Compound & Symmetry & Theory & Density of states N(E) averaged over approximately E_F ± 0.4 eV [states/eV per atom] \\
\hline
Cd6SSe4Te & P3m1 & DFT-LDA & 0.249 \\